1. Pt3Ni3Sn2 [P-4m2, tetragonal]: RPBE atomic volume 15.3 A^3/atom